Calculated properties

1. RuCoTiSi6 (space group #44): SevenNet-l3i5 (machine-learned potential) bulk elastic modulus 142 GPa
2. ordered Cd0.25Zn0.75O (space group #156): GGA-PBE formation energy from the elements -1.3 eV/atom
3. ordered KCl0.75Br0.25 (space group #47): DFT-LDA calculated minimum direct energy gap 4.441 eV
4. Ag5CuSn2 (space group #25), under uniaxial strain of +1.5% in the [100] direction: PW91 electronic DOS in a window of about ±0.2 eV centered on the Fermi energy 0.261 states/eV per atom